First-principles data

PBEsol ΔSCF on r2SCAN+rVV10 geometries gives a surface O atom (bonded to H and 2 Hf; 0.1 Å below the adsorbate-free surface's top heavy atom) beside reacted HBr (split into Br (on Hf) and H (on O)) on monoclinic HfO<sub>2</sub>(001) after fluorination, with 7.6 F atoms/nm² in bridge sites (coverage 0.95 per nm²) (remark: its lab check passed, but had no case like this; one of several forms of this termination; the surface is metastable, as it has a lower form; other products may be lower) a binding energy E<sub>b</sub> of the oxygen 1s level with respect to the vacuum level of the surface without adsorbates (calibrated to one measured line) of 537.80 eV and an O 1s binding energy shift relative to the substrate peak of 1.28 eV.